Calculated properties

Calculations on a regular C-O bond adjacent to the SiO<sub>2</sub>/4H-SiC(1-100) interface (0.4 Å into the amorphous SiO2 from interface 1, total charge 0, reaction: C-O + HF → C-F + H-O) with r²SCAN+rVV10 (remark: one path at one site in one model; may include a change elsewhere in the stack; not checked against measurements) yield a barrier for the forward reaction of 1.86 eV, a reverse activation energy of 0.74 eV and a reaction energy (negative = exothermic) of 1.12 eV. Calculations on dangling bond on a silicon atom with two Si and one O nearest neighbors, in the vicinity of the HfSiO<sub>4</sub>/Si(001) interface (0.6 Å into the Si from interface 2, the lower (001) face of Si against HfSiO4, total charge 0, reaction: Si-H + H′2 → Si-H′ + HH′) with r²SCAN+rVV10 (remark: one path at one site in one model; the same calculation in HSE06 missed its lab check) yield a barrier for the forward reaction of 2.04 eV, a reverse activation energy of 2.04 eV and a reaction energy (negative = exothermic) of -0.01 eV. With r2SCAN meta-GGA, we obtain for a near-interface Si dangling bond backed by three O, SiO<sub>2</sub> on Si(110) (4.3 Å into the amorphous SiO2 from interface 2, total charge 0, reaction: Si-H + HCl → Si-Cl + H2) (remark: one path at one site in one model; the reactants have a lower arrangement; not checked against measurements) a barrier for the forward reaction of 1.00 eV and a reaction energy (negative = exothermic) of -1.51 eV. Calculations on a vacant O site near the interface of orthorhombic-phase HfO<sub>2</sub>(100) on amorphous SiO<sub>2</sub> (0.3 Å into the orthorhombic HfO2 from interface 1, total charge 0, reaction: the O vacancy + H2 → 2 H on its cations) with r2SCAN meta-GGA (remark: one path at one site in one model; the bonds that change differ from those named; not checked against measurements) yield a barrier for the forward reaction of 1.33 eV, a reverse activation energy of 1.85 eV and a reaction energy (negative = exothermic) of -0.52 eV.